First-principles data

Compound, Symmetry, Case, Method, Remark, Result
Ag₂SiTe₃, P2₁/c, "(010) face, slab thickness = 10.9 Å", r2SCAN, -, E_vac − E_VBM 5.22 eV
Zr5RuCo4, P4/mmm, "(110) surface, 9.0 Å film", r2SCAN, -, surface energy σ 2.02 J/m2
Ga₂PdPtLa, Cmme, "Ag substitutional on Pt (AgPt), on 1 of 6 sublattice sites", optB88-vdW, -, electronic density of states near the Fermi level (within about 0.4 eV) 0.617 states/eV per atom
Al₂Cu₃Au, I4₁/amd, "(001) face, slab thickness = 17.2 Å", HSE06, doubtful: it includes the strain energy of another functional's geometry, surface energy σ 1.65 J/m2